crystal & functional & remark & result \\
\hline
Pnma SrCO3(001) on R-3m Al4C3(0001) & r2SCAN+rVV10 & - & interface separation energy 0.603 J/m^2; shortest interatomic distance across the interface 1.93 Å; potential step due to the interface dipole -2.30 eV \\
PbSe(111)/FeP$_2$(010) stack & r2SCAN+rVV10 & - & interface separation energy 0.474 J/m^2; shortest interatomic distance across the interface 2.85 Å; potential step due to the interface dipole -1.24 eV \\
Fm-3m Au(111) on P4/nmm CaHCl(001) & r2SCAN+rVV10 & this method failed a lab check: work of separation & interface separation energy 0.366 J/m^2 \\
LaRh$_2$(110)/Ba$_2$ZnBi$_2$(011) stack & r2SCAN+rVV10 & this method failed a lab check: work of separation & interface separation energy 1.81 J/m^2 \\